Calculated properties

Q: What does DFT (r2SCAN) give for tetragonal TaAl3 (I4/mmm) (D022 structure, under a constant hydrostatic tension of 2 GPa, in shear on (001) along [010], other stresses relaxed, stress and strain counted from the hydrostatic state)?
A: The volume change (at 1.4% shear strain) is 0.0 %, the volume change (at 3.5% shear strain) is 0.1 %, the volume change (at 7% shear strain) is 0.5 %, the volume change (at 10.5% shear strain) is 1.1 %, the volume change (at 14% shear strain) is 1.8 % and the volume change (at 17.5% shear strain) is 2.8 %.

Task: estimate the DFT (r2SCAN) result for hexagonal Os (P6_3/mmc) (in tension along [10-10], other stresses relaxed) (remark: past the first instability in r2SCAN).
Answer: volume change (at 15% tensile strain) 8.6 %, volume change (at 17.5% tensile strain) 9.8 % and volume change (at 20% tensile strain) 10.9 %

Q: What does DFT (r2SCAN) give for hexagonal ZnO (P6_3mc) (wurtzite structure, in uniaxial strain normal to (10-10), lateral lattice held)?
A: The volume change (at 1.2% tensile strain) is 1.2 %, the volume change (at 3% tensile strain) is 3.0 %, the volume change (at 6% tensile strain) is 6.0 %, the volume change (at 9% tensile strain) is 9.0 %, the volume change (at 12% tensile strain) is 12.0 % and the volume change (at 15% tensile strain) is 15.0 %.

Q: What does DFT (r2SCAN) give for cubic NiAl (Pm-3m) (in shear on (112) along [11-1], other stresses relaxed) (remark: past the first instability in r2SCAN)?
A: The volume change (at 35% shear strain) is 5.9 %.

Q: What does r2SCAN+rVV10 give for hexagonal BN (P6_3/mmc) (layered hexagonal structure, in shear on (10-10) along [-12-10], other stresses relaxed)?
A: The volume change (at 1.4% shear strain) is 0.0 %.

Task: estimate the DFT (r2SCAN) result for rhombohedral PtCoO2 (R-3m) (delafossite structure, in shear on (0001) along [01-10], other stresses relaxed).
Answer: volume change (at 21% shear strain) -1.0 %, volume change (at 24.5% shear strain) -1.3 %, volume change (at 28% shear strain) -1.6 %, volume change (at 31.5% shear strain) -1.8 %, volume change (at 35% shear strain) -2.0 % and volume change (at 36.8% shear strain) -2.0 %

Task: estimate the DFT (r2SCAN) result for cubic TaC (Fm-3m) (in tension along [111], other stresses relaxed) (remark: past the first instability in r2SCAN).
Answer: volume change (at 12.5% tensile strain) 6.6 %, volume change (at 15% tensile strain) 8.1 %, volume change (at 17.5% tensile strain) 9.6 %, volume change (at 20% tensile strain) 11.0 %, volume change (at 22.5% tensile strain) 12.5 % and volume change (at 25% tensile strain) 14.0 %

Q: What does DFT (r2SCAN) give for an ordered alloy with Y substituting for 1 of 4 Al atoms in AlN (P6_3mc) (wurtzite structure, neutral Al3YN4 cell of symmetry P3m1, Y fills whole (0001) planes, in shear on (10-10) along [-12-10], other stresses relaxed) (remark: the cell distorts with no load, and only one orientation of that was followed; a plane has slipped, so the cell is no longer wurtzite)?
A: The volume change (at 1.4% shear strain) is 0.0 %, the volume change (at 3.5% shear strain) is 0.0 %, the volume change (at 7% shear strain) is 0.0 %, the volume change (at 10.5% shear strain) is 0.0 %, the volume change (at 14% shear strain) is -0.1 % and the volume change (at 17.5% shear strain) is -0.3 %.